Crystal	System	Functional	Remark	ΔRA relative to the clean boundary [fΩ m²]	Area-specific resistance [fΩ m²]	Mean electron reflectance [%]	Landauer G/A [×10¹⁵ S/m²]
Ni-decorated Σ11 (332)[11̄0] STGB of FCC Cu	substitutional at Cu site, 0.83 solute atoms/nm²	r²SCAN + Landauer transport	this method missed its lab check on pure metals' clean boundaries; the solute hardly binds there; the solute's site lies off the boundary plane; may not be converged	0.013	0.196	18.0	0.9203
Si at the Σ19 (116)[1-10] symmetric tilt grain boundary in bcc W	substituting for W, 1.62 solute atoms per nm²	PBEsol with spin–orbit coupling + Landauer transport	the same calculation in r2SCAN missed its lab check on pure metals' clean boundaries; the functionals differ widely on the added resistance; may not be converged	0.030	1.45	54.1	0.3734